(0001) Al2MgSe4 surface (No. 166)
functional: band alignment in G0W0 (on r2SCAN's bands)
E_vac − E_VBM at the G0W0 level: 6.32 eV
E_vac − E_CBM (G_0W_0): 3.45 eV

(001) Mo3Na2O16Te3 surface (No. 5)
functional: band alignment in G0W0 (on r2SCAN's bands)
E_vac − E_VBM at the G0W0 level: 7.57 eV
E_vac − E_CBM (G_0W_0): 3.35 eV
G0W0 driving force for photocatalytic hydrogen evolution at pH 7: 0.68 eV
G0W0 driving force for oxygen evolution at pH 7: 2.32 eV
limiting overpotential available for splitting neutral water at the most stable facet from one-shot GW: 0.68 eV